Simulation summary

HSE03 gives a (100)-oriented surface of orthorhombic ordered Ta0.5Nb0.5P [Imm2, orthorhombic] (6.7 Å thick layer) a computed band gap of 0.0 eV. GGA-PBEsol predicts that a (010)-oriented surface of orthorhombic ordered Mg0.8Zn0.2O [Immm, orthorhombic] (6.3 Å thick layer) has a computed band gap of 2.7 eV. GGA-PBE predicts that trigonal In3Al3SbP2As3 [P31m, trigonal] has a computed band gap of 0.9 eV. LAK gives orthorhombic SnPb3SSe2Te [Pmmm, orthorhombic] a computed band gap of 0.2 eV.